Calculated properties

[transition-state theory with Eckart tunneling on ωB97M-V//ωB97X-D3(BJ)] the gas-phase reaction MoOF4 + Si(NH2)4 → MoO(NH2)F3 + SiF(NH2)3, second reactant: a molecular model of an amino group; surface modeled: silicon nitride (remark: not checked against measurements; overstated, as the saddle lies below the reactants): log₁₀ of the second-order rate constant (cm³ molecule⁻¹ s⁻¹) in the infinite-pressure limit at 100 °C = -13.7, log₁₀ of the second-order rate constant (cm³ molecule⁻¹ s⁻¹) in the infinite-pressure limit at 200 °C = -13.9, log₁₀ of the second-order rate constant (cm³ molecule⁻¹ s⁻¹) in the infinite-pressure limit at 300 °C = -14.1, log₁₀ of the second-order rate constant (cm³ molecule⁻¹ s⁻¹) in the infinite-pressure limit at 400 °C = -14.1
[transition-state theory with Eckart tunneling on PBE0-D3(BJ)//ωB97X-D3(BJ)] oxidative addition PtCl₂(CO)(g) + N₂H₄(g) → Pt(NH₂)₂Cl₂(CO)(g) (remark: the same calculation in ωB97M-V missed its lab check on rates; spin-contaminated; may be far slower at low pressure; the pair may be trapped as a complex): log₁₀ of the second-order rate constant (cm³ molecule⁻¹ s⁻¹) in the infinite-pressure limit at 100 °C = -22.0, log₁₀ of the second-order rate constant (cm³ molecule⁻¹ s⁻¹) in the infinite-pressure limit at 200 °C = -20.4, log₁₀ of the second-order rate constant (cm³ molecule⁻¹ s⁻¹) in the infinite-pressure limit at 300 °C = -19.3, log₁₀ of the second-order rate constant (cm³ molecule⁻¹ s⁻¹) in the infinite-pressure limit at 400 °C = -18.5
[transition-state theory with Eckart tunneling on CCSD(T)//ωB97X-D3(BJ)] the gas-phase abstraction PtCl2(CO)2 + H → PtCl(CO)2 + HCl (remark: not checked against measurements; in ωB97M-V at 300 °C it's limited by collisions, so only an upper bound; overstated, as the saddle lies below the reactants; strong spin-orbit coupling is left out; its basis overbinds saddles with such heavy atoms, so the barrier is probably too low): log₁₀ of the second-order rate constant (cm³ molecule⁻¹ s⁻¹) in the infinite-pressure limit at 100 °C = -8.7, log₁₀ of the second-order rate constant (cm³ molecule⁻¹ s⁻¹) in the infinite-pressure limit at 200 °C = -8.6, log₁₀ of the second-order rate constant (cm³ molecule⁻¹ s⁻¹) in the infinite-pressure limit at 300 °C = -8.6, log₁₀ of the second-order rate constant (cm³ molecule⁻¹ s⁻¹) in the infinite-pressure limit at 400 °C = -8.5
[transition-state theory with Eckart tunneling on ωB97M-V//ωB97X-D3(BJ)] protonolysis channel of the gas-phase TaF₅ + (CH₃)₃CNH₂ reaction leading to Ta((CH₃)₃CNH)F₄ + HF (remark: this method missed its lab check on rates; the pair may be trapped as a complex): log₁₀ of the second-order rate constant (cm³ molecule⁻¹ s⁻¹) in the infinite-pressure limit at 100 °C = -20.0, log₁₀ of the second-order rate constant (cm³ molecule⁻¹ s⁻¹) in the infinite-pressure limit at 200 °C = -18.8, log₁₀ of the second-order rate constant (cm³ molecule⁻¹ s⁻¹) in the infinite-pressure limit at 300 °C = -17.9, log₁₀ of the second-order rate constant (cm³ molecule⁻¹ s⁻¹) in the infinite-pressure limit at 400 °C = -17.3
[transition-state theory with Eckart tunneling on r²SCAN-D4//ωB97X-D3(BJ)] metathesis reaction Rh(CH₂CHCH₂)₃ + AlH₃ → RhH(CH₂CHCH₂)₂ + AlH₂(CH₂CHCH₂) in the gas phase (remark: not checked against measurements; one step's saddle wasn't found in DFT; overstated, as the saddle lies below the reactants; the pair may be trapped as a complex): log₁₀ of the second-order rate constant (cm³ molecule⁻¹ s⁻¹) in the infinite-pressure limit at 100 °C = -11.4, log₁₀ of the second-order rate constant (cm³ molecule⁻¹ s⁻¹) in the infinite-pressure limit at 200 °C = -12.0, log₁₀ of the second-order rate constant (cm³ molecule⁻¹ s⁻¹) in the infinite-pressure limit at 300 °C = -12.3, log₁₀ of the second-order rate constant (cm³ molecule⁻¹ s⁻¹) in the infinite-pressure limit at 400 °C = -12.5
[transition-state theory with Eckart tunneling on PBE0-D3(BJ)//ωB97X-D3(BJ)] gas-phase reaction Al(CH3)3 + Si(NH2)(OSiH3)3 → Al(NHSi(OSiH3)3)(CH3)2 + CH4, second reactant: a molecular model of an amino group on oxide; surface modeled: silicon oxynitride (remark: not checked against measurements): log₁₀ of the second-order rate constant (cm³ molecule⁻¹ s⁻¹) in the infinite-pressure limit at 100 °C = -16.1, log₁₀ of the second-order rate constant (cm³ molecule⁻¹ s⁻¹) in the infinite-pressure limit at 200 °C = -16.2, log₁₀ of the second-order rate constant (cm³ molecule⁻¹ s⁻¹) in the infinite-pressure limit at 300 °C = -16.2, log₁₀ of the second-order rate constant (cm³ molecule⁻¹ s⁻¹) in the infinite-pressure limit at 400 °C = -16.2
[transition-state theory with Eckart tunneling on PW6B95-D3(BJ)//ωB97X-D3(BJ)] H + MoO₂F₂ → HF + MoO₂F (abstraction, gas phase) (remark: not checked against measurements): log₁₀ of the second-order rate constant (cm³ molecule⁻¹ s⁻¹) in the infinite-pressure limit at 100 °C = -18.3, log₁₀ of the second-order rate constant (cm³ molecule⁻¹ s⁻¹) in the infinite-pressure limit at 200 °C = -16.7, log₁₀ of the second-order rate constant (cm³ molecule⁻¹ s⁻¹) in the infinite-pressure limit at 300 °C = -15.6, log₁₀ of the second-order rate constant (cm³ molecule⁻¹ s⁻¹) in the infinite-pressure limit at 400 °C = -14.8
[transition-state theory with Eckart tunneling on PBE0-D3(BJ)//ωB97X-D3(BJ)] gas-phase reaction HfCpCl3 + HOSiH2OSiH2OH → Hf(OSiH2OSiH2OH)CpCl2 + HCl, path: proton relay through the neighboring OH; second reactant: a molecular model of a pair of neighbouring silanols; surface modeled: silica (remark: not checked against measurements; the direct proton transfer may be lower): log₁₀ of the second-order rate constant (cm³ molecule⁻¹ s⁻¹) in the infinite-pressure limit at 100 °C = -17.4, log₁₀ of the second-order rate constant (cm³ molecule⁻¹ s⁻¹) in the infinite-pressure limit at 200 °C = -17.5, log₁₀ of the second-order rate constant (cm³ molecule⁻¹ s⁻¹) in the infinite-pressure limit at 300 °C = -17.5, log₁₀ of the second-order rate constant (cm³ molecule⁻¹ s⁻¹) in the infinite-pressure limit at 400 °C = -17.5
[transition-state theory with Eckart tunneling on ωB97M-V//ωB97X-D3(BJ)] gas-phase reaction Hf(CH3)2Cp2 + C6H5OH → Hf(OC6H5)(CH3)2Cp + CpH, second reactant: a molecular model of a phenolic hydroxyl; surface modeled: an oxidised carbon mask, or a resist (remark: not checked against measurements; part of the path wasn't followed, so the barrier may be higher): log₁₀ of the second-order rate constant (cm³ molecule⁻¹ s⁻¹) in the infinite-pressure limit at 100 °C = -25.8, log₁₀ of the second-order rate constant (cm³ molecule⁻¹ s⁻¹) in the infinite-pressure limit at 200 °C = -23.8, log₁₀ of the second-order rate constant (cm³ molecule⁻¹ s⁻¹) in the infinite-pressure limit at 300 °C = -22.5, log₁₀ of the second-order rate constant (cm³ molecule⁻¹ s⁻¹) in the infinite-pressure limit at 400 °C = -21.5
[transition-state theory with Eckart tunneling on ωB97M-V//ωB97X-D3(BJ) (ωB97X-V for some structures)] gas-phase reaction MoOF4 + Si(OH)2(OSiH3)2 → MoO(OSi(OH)(OSiH3)2)F3 + HF, second reactant: a molecular model of a geminal silanol; surface modeled: silica (remark: not checked against measurements): log₁₀ of the second-order rate constant (cm³ molecule⁻¹ s⁻¹) in the infinite-pressure limit at 100 °C = -17.0, log₁₀ of the second-order rate constant (cm³ molecule⁻¹ s⁻¹) in the infinite-pressure limit at 200 °C = -16.8, log₁₀ of the second-order rate constant (cm³ molecule⁻¹ s⁻¹) in the infinite-pressure limit at 300 °C = -16.6, log₁₀ of the second-order rate constant (cm³ molecule⁻¹ s⁻¹) in the infinite-pressure limit at 400 °C = -16.5
[transition-state theory with Eckart tunneling on PW6B95-D3(BJ)//ωB97X-D3(BJ)] the gas-phase protolysis Ir(CH2CHCH2)(CO)3 + HI → IrI(CO)3 + CH3CHCH2 (remark: the same calculation in ωB97M-V missed its lab check on rates; part of the path wasn't followed, so the barrier may be higher): log₁₀ of the second-order rate constant (cm³ molecule⁻¹ s⁻¹) in the infinite-pressure limit at 100 °C = -17.0, log₁₀ of the second-order rate constant (cm³ molecule⁻¹ s⁻¹) in the infinite-pressure limit at 200 °C = -16.3, log₁₀ of the second-order rate constant (cm³ molecule⁻¹ s⁻¹) in the infinite-pressure limit at 300 °C = -15.8, log₁₀ of the second-order rate constant (cm³ molecule⁻¹ s⁻¹) in the infinite-pressure limit at 400 °C = -15.4
[transition-state theory with Eckart tunneling on ωB97M-V//ωB97X-D3(BJ)] gas-phase abstraction Ni(tmeda)Cl2 + CH3 → Ni(tmeda)Cl + CH3Cl, tmeda: tetramethylethylenediamine (remark: not checked against measurements; spin-contaminated; a far lower saddle may exist): log₁₀ of the second-order rate constant (cm³ molecule⁻¹ s⁻¹) in the infinite-pressure limit at 100 °C = -23.5, log₁₀ of the second-order rate constant (cm³ molecule⁻¹ s⁻¹) in the infinite-pressure limit at 200 °C = -21.4, log₁₀ of the second-order rate constant (cm³ molecule⁻¹ s⁻¹) in the infinite-pressure limit at 300 °C = -20.1, log₁₀ of the second-order rate constant (cm³ molecule⁻¹ s⁻¹) in the infinite-pressure limit at 400 °C = -19.1